Computed values

| compound | symmetry | case | method | remark | result |
|---|---|---|---|---|---|
| Ca₆AlGaO₂ | Fm3̄m | - | PET-OMat-S (machine-learned potential) | without LO-TO splitting | highest-frequency Γ mode without LO–TO splitting 326 cm^-1 |
| tetragonal CHN | I4mm | - | M05-2X | - | calculated direct band gap 12.00 eV |
| HfTiZr₄In₄ | P4/m | - | HISS | - | calculated bandgap energy 0.00 eV |
| Mg₃Sc₂Co₂ | C2/m | uniaxial strain ε = -2.4% along [001] | vdW-DF | - | N(E) within ~0.2 eV of EF 0.683 states/eV per atom |